{"compound": "gas-phase oxidative addition Ru(chd)(CO)2 + GeH4 → RuH(GeH3)(chd)(CO)2", "system": "chd: 1,3-cyclohexadiene", "method": "ωB97X-D3(BJ)", "net charge on the Ru atom in reactant 1 by Hirshfeld partitioning [e]": 0.30, "internuclear distance of the reacting Ge–H bond in the second reactant [Å]": 1.53, "Mayer bond order (MBO) of the reactive Ge–H bond in the second reactant": 0.96, "Hirshfeld charge of the germanium atom in the second reactant [e]": 0.24}